1. bare CoSi2(111), ending in a Si-Co-Si trilayer, C atom (bonded to 3 H and N; one of 6 alike) of intact adsorbed HfCp(NMe2)3, coverage 0.91 per nm²: RPBE ΔSCF on r2SCAN+rVV10 geometries (remark: not checked against measurements) EB(C 1s) + Φ(adsorbate-free surface) − EB(C 1s, C bonded to 3 H and N in gas-phase HfCp(NMe2)3) 0.00 eV
2. hydroxylated monoclinic ZrO2(-111) with 4.5 bridging OH nm⁻², reaction O-H* + HfCl4 → O-HfCl3* + HCl at a full inhibitor layer of aniline (bound by aniline + OH* → C6H6N* + H2O; 2.3 per nm²), in-plane cell area 1.33 nm², pressure of the gas 10 Pa: transition-state theory on rev-vdW-DF2//r2SCAN+rVV10 (remark: not checked against measurements; an unconfirmed saddle; with estimated vibrations) log10 of the reaction probability per surface collision at 250 °C 0.0
3. the reaction Ti(HI)N* → TiN* + HI* on N/Ti-terminated TiN(100): r2SCAN+rVV10//rev-vdW-DF2 (remark: this method puts whole depositions too far uphill) ΔE of reaction with adsorbates at infinite separation 0.45 eV
4. first transition state in the aqueous cleavage of the Si-Si bond of Si(OSiH3)3-SiH3 (a cluster model of silicon under its native oxide) by F⁻, 3 further explicit waters, etchant at 1 mol/L, associative path; at this point: Si-F forms: B3LYP-D4/C-PCM d(Si–Si) for the bond to the leaving group 2.323 angstrom, imag. freq. (abs. value) 76 cm⁻¹, incipient Si–F bond length 2.230 angstrom, ∠(forming bond, bond to LG) 74 degrees